initially bare monoclinic HfO2(-111), then modified (O replaced by 2 F: 3.1 per nm²), recoil ejection of Hf from the surface, kick along the outward normal to the Hf atom, which has 4 Hf-O and 3 Hf-F bonds to the surface and lies 1.78 Å below the highest atom, 1.31 nm² cell at 0 K, one trajectory after a recoil of 23.71 eV; r2SCAN molecular dynamics; increase in potential energy at t = 10.21 fs: 1.85 eV; increase in potential energy at t = 21.79 fs: 4.85 eV; increase in potential energy at t = 34.71 fs: 7.18 eV; increase in potential energy at t = 46.87 fs: 9.44 eV; increase in potential energy at t = 63.83 fs: 12.14 eV; increase in potential energy at t = 85.08 fs: 13.50 eV